Computed values

With PBE, we obtain for the (010) surface of HfZrO4 (Pmmn) (7.1 Å film) (remark: doubtful: it includes the strain energy of another functional's geometry) an E_surf of 1.02 J/m². With PBEsol, we obtain for the t-NbLaO4 (001) surface (thickness t = 11.7 Å) an E_surf of 0.76 J/m².